Task: estimate the hybrid DFT (HSE06) result for Cd2Si2As3P (space group C2).
Answer: computed minimum direct band gap 1.73 eV, density 4.79 g cm⁻³ and signed distance to the hull of all other phases (positive above) 3 meV per atom

Task: estimate the hybrid DFT (HSE06) result for Bi2(SeO3)2(SeO4) (space group C2/c).
Answer: computed minimum direct band gap 5.10 eV

Task: estimate the hybrid DFT (HSE06) result for Na3PaF8 (space group I4/mmm).
Answer: computed minimum direct band gap 6.66 eV

Task: estimate the hybrid DFT (HSE06) result for LiPbCl3 (space group R3c).
Answer: computed minimum direct band gap 5.20 eV and computed fundamental gap including spin–orbit effects 4.27 eV

Q: What does hybrid DFT (HSE06) give for Bi3InSe6 (space group R3m)?
A: The computed minimum direct band gap is 0.97 eV.

Task: estimate the hybrid DFT (HSE06) result for BaSc2O4 (space group C2/c).
Answer: computed minimum direct band gap 5.60 eV

Q: What does r2SCANh give for MgMo2O4 (space group Fd-3m)?
A: The computed minimum direct band gap is 2.49 eV, the density is 5.70 g cm⁻³ and the signed distance to the hull of all other phases (positive above) is 119 meV per atom.

Measurements on BaGe2 (Pnma) find a band gap of 1.0 eV (orthorhombic) and a density of 5.14 g/cm³ (orthorhombic BaSi2 type).
Q: What does HSEsol give for orthorhombic BaGe2?
A: The computed minimum direct band gap is 1.00 eV, the computed fundamental gap including spin–orbit effects is 0.87 eV, the density is 5.34 g cm⁻³ and the signed distance to the hull of all other phases (positive above) is -37 meV per atom.

Task: estimate the hybrid DFT (HSE06) result for Y3NiGaS7 (space group P63).
Answer: computed minimum direct band gap 2.95 eV

Q: What does hybrid DFT (HSE06) give for Mg3(BO3)(OH)2F (space group P21/m)?
A: The computed minimum direct band gap is 5.89 eV.

Q: What does hybrid DFT (HSE06) give for scheelite-type AgTcO4?
A: The computed minimum direct band gap is 2.93 eV.

Q: What does hybrid DFT (HSE06) give for RbH3P2O6 (space group P-1)?
A: The computed minimum direct band gap is 7.53 eV.